| Crystal | System | Method | Remark | Result |
|---|---|---|---|---|
| surface reaction Si2H6_ads → SiH3SiH2_ads + H_ads on Ru(0001) with 11.8 × 10¹⁴ cm⁻² of preadsorbed Si | lateral cell area: 1.02 nm² | rev-vdW-DF2 | the layer has a lower arrangement that the search missed | r(Si···H) of the scissile bond in the transition structure 1.65 angstrom; absolute value of the transition-state imaginary frequency, frozen slab 121 1/cm; net QTAIM charge on the adsorbate in the transition state -0.13 e; E_ZPE(TS) − E_ZPE(IS) -0.06 eV |
| t-ZrO2 (101) slab in vacuum (P42/nmc, 5 cation layers) | both surfaces with 1 × (2 Cl in place of one O) per 45 Å² cell each, indexed to a 3.6 Å × 3.6 Å × 5.2 Å cell | r2SCAN+rVV10 | not checked against measurements | average bond distance of surface chlorine coordinated by 1 cation 2.41 angstrom; avg. Bader charge of surface Cl (1-fold cation-coordinated) -0.63 e; avg. bond length of surface Cl (CN = 3) 2.79 angstrom; mean net Bader charge of surface Cl coordinated to 3 metal atoms -0.70 e; avg. bond length of surface O (CN = 3) 2.15 angstrom; mean net Bader charge of surface O coordinated to 3 metal atoms -1.33 e |
| chlorine substituting for oxygen in amorphous InGaZnO4 with a low density of 4.75 g/cm³ | oxygen position formerly bound to one gallium (1.80 Å) and two zinc atoms (1.91, 2.10 Å) | DD-PBE0 | a learned potential made the glass; not checked against measurements; one site in one model | transition level ε(-1/+1) measured down from the CBM 0.20 eV |
| ZnTe (zinc telluride) | Li-for-Zn substitution, growth conditions chosen to minimise the dopant's formation energy, chemical potentials of -1.77 eV (Li) and -1.07 eV (Zn) referenced to the elements | r2SCAN+rVV10 with HSE06 band edges | not checked against measurements | charge-state -1 formation energy (E_F at the VB maximum) 1.00 eV; energy of defect formation with the Fermi level at the gap centre -0.16 eV |